gaseous As(NEtMe)2(OH), name: bis(ethylmethylamino)(hydroxy)arsine
functional: binary-encounter-Bethe (BEB) theory on G0W0 levels//ωB97X-D3(BJ)
remark: this method missed its lab check
peak total electron-impact ionization cross section: 28.7 Å²

SiO2(101) (α-cristobalite, 4.9 single silanols/nm²), reaction O-SiH2(NEt2)* + NH2 → O-SiH2(NEtCHMe)* + NH3 (hydrogen abstraction by a radical; following O-H* + SiH2(NEt2)2 → O-SiH2(NEt2)* + HNEt2; the grafted Si is bonded to one O of the surface), 1.63 nm² surface cell
functional: RPBE//r2SCAN+rVV10
remark: not checked against measurements
adsorption energy before reaction (negative if bound): -0.11 eV

reaction in which HF2⁻, accompanied by NH4⁺, splits the Si–N bond of the silicon nitride model fragment Si(NHSiH3)(NH2)2-NH2 in an aqueous medium, 3 additional explicit water molecules, 1 M preassociated etchant, associative pathway
functional: LC-ωPBE-D3(BJ)/SMD//B3LYP-D4
remark: this method missed its lab check; ωB97M-V's Si-N barriers are far below those from measured etch rates
Gibbs energy barrier at 25 °C (largest rise from the reactants or any minimum reached first): 31.3 kJ/mol
log10 of the Eyring rate per bond in s⁻¹ (25 °C, 1 mol/L of preassociated etchant): 7.3

amorphous In-Ga-Zn oxide (In:Ga:Zn = 5:1:3), O atom (neighbours Zn at 1.92 Å (which has 4 O), Zn at 2.06 Å (4 O), In at 2.13 Å (5 O), In at 2.37 Å (6 O); 2.03 Å from the defect) at an O vacancy (charge +2; the missing O was bonded to 1 In and 3 Zn; nearest metals Zn at 2.2 Å, In at 2.2 Å, Zn at 2.3 Å, Zn at 2.3 Å and In at 2.8 Å)
functional: r2SCAN with a full core hole
remark: such values missed their lab check; a learned potential made the glass
shift of the onset of the O K-edge absorption (relative to the same atom without the defect): 0.44 eV
shift of the centroid of the O K-edge absorption (relative to the same atom without the defect): 0.27 eV

interstitial H in amorphous InGaZnO4 (cooled at 3 K/ps), mean over sites
functional: HSE06 + transition-state theory with r2SCAN prefactors
remark: a learned potential made the glass; not checked against measurements; leaves out hops that are too fast for the theory, which lowers the mean
log10 of the lowest-barrier hop's rate per second (charge +1, the proton moves to another O, at 400 °C): 8.3

gas-phase dissociative ionization e⁻ + LaCp2(SH) → LaCp2⁺ + SH + 2 e⁻
functional: r2SCAN-D4//ωB97X-D3(BJ)
remark: not checked against measurements
thermochemical threshold energy at 0 K: 8.63 eV

amorphous Al2O3 between TaN(001) electrodes, Al atom (bonded to 5 O at 1.76 to 2.12 Å; 5.0 Å into the amorphous Al2O3 from the electrode's outer plane) in a stack
functional: r2SCAN ΔSCF
remark: atoms' shifts narrowly missed their lab check; one small model of the interface; the stack has a lower, rebuilt form; the oxide's binding energies are probably too high
core-level Al 2p binding energy (from the Fermi level, calibrated to one measured line): 76.47 eV

Cl on O's site in amorphous In2O3, mean over sites
functional: HISS + transition-state theory with r2SCAN prefactors
remark: a learned potential made the glass; not checked against measurements; a lower hop is often missed; one hop doesn't show how mobile it is
log10 of the lowest-barrier hop's rate per second (charge +1, Cl moves to another place, at 100 °C): -2.9
log10 of the lowest-barrier hop's rate per second (charge +1, Cl moves to another place, at 250 °C): 1.8
log10 of the lowest-barrier hop's rate per second (charge +1, Cl moves to another place, at 400 °C): 4.4

in-plane B diffusion along the coincidence interface between Rh(111) and Si-terminated 3C-SiC(111), 4:3 surface unit cells, twist angle 30°, in-plane strain in SiC of 0.7% and 0.7%
functional: RPBE
remark: the same calculation in r2SCAN missed its lab check; an idealized interface
migration barrier of the interstitial B (along [-101]): 1.48 eV
migration barrier of the interstitial B (along [1-21]): 1.48 eV

amorphous oxide of Ga and Zn in the atomic ratio 2:1, O atom (neighbours Ga at 1.80 Å (which has 4 O), Ga at 1.89 Å (3 O), Zn at 1.93 Å (4 O); 2.68 Å from the defect) at interstitial H (charge -1; as H on metal; nearest metals Ga at 1.6 Å, Ga at 3.3 Å, Ga at 3.4 Å, Ga at 3.5 Å and Ga at 3.5 Å)
functional: r2SCAN ΔSCF
remark: not checked against measurements; a learned potential made the glass; usually not the lowest form at this charge; without the cell's charged background, about 0.2 eV higher per unit of positive charge
core-level O 1s binding-energy shift (relative to its element's mean in the defect-free film): 0.07 eV

zirconium orthosilicate (I4_1/amd, No. 141), hydrogen interstitial neighboring a vacant oxygen site, charge -2, spin 1/2, about C1 symmetry, nucleus: Zr with 1 H at 2.02 Å and 7 O at 2.11 to 2.33 Å, 3.15 Å from the atom with the most spin
functional: PBEsol on HSE06 geometries
remark: not checked against measurements
quadrupole coupling eQVzz/h of ⁹¹Zr: 21.7 MHz

first saddle point for oxidation of the Ge-Si bond of GeH2F-SiH3, a cluster model of SiGe, by H2O2 in water, 3 further explicit waters, etchant at 1 mol/L, multistep oxidation; at this point: Si-O forms and H transfer
functional: B3LYP-D4/C-PCM
Ge-Si distance (bond to the leaving group): 2.503 Å
magnitude of the imaginary frequency: 476 cm-1

gas-phase abstraction from Ga(C2H5)3 by CF3 to form Ga(C2H4)(C2H5)2 and CHF3
functional: r2SCAN-D4//ωB97X-D3(BJ)
remark: the same calculation in ωB97M-V missed its lab check on activation energies
activation enthalpy at 298 K (from separated reactants, doublet path): 1.5 kJ/mol

zinc-blende GaP (F-43m), Nb on Ga's site, net spin 2 μB at charge 0 and 1 μB at charge -1
functional: DD-r2SCAN + one-dimensional multiphonon theory with HSE06 coupling
remark: the spin is unsure; from an extrapolated curve; such values missed their lab check badly, and real capture can be far faster
direct multiphonon capture cross-section at 300 K (electron capture at charge 0): 2.1e-15 cm²

orthorhombic Hf0.5Zr0.5O2(100)/amorphous SiO2 stack, O atom (bonded to 1 Si at 1.64 Å, 1 Zr at 2.18 Å and 1 Hf at 2.35 Å; 3.9 Å from the defect's centre; 0.3 Å into the orthorhombic Hf0.5Zr0.5O2 from the interface) at an O vacancy with added 2 H (charge -2; 0.1 Å into the amorphous SiO2 from the interface) in a stack
functional: PBEsol ΔSCF on HSE06 geometries
remark: atoms' shifts narrowly missed their lab check; one small model of the interface; the alloy is an ordered stand-in
core-level O 1s binding-energy shift (relative to the same atom without the defect): -0.38 eV
initial-state part of the O 1s shift (relative to the same atom without the defect): -0.38 eV
final-state (screening) part of the O 1s shift (relative to the same atom without the defect): 0.00 eV

outward N diffusion at the Al-terminated (110) surface of γ-TiAl, indices of the four-atom cell, the most weakly bound atom of an adsorbed layer of 4.4 N atoms/nm² (3 per cell), with the others left on the surface, from its most stable site 2.15 to 5 Å deep to that up to 2.15 Å deep
functional: BEEF-vdW on rescaled rev-vdW-DF2 geometries
remark: not checked against measurements; the shallow and deep sites lie at nearly one depth
overall barrier (without zero-point energy): 2.06 eV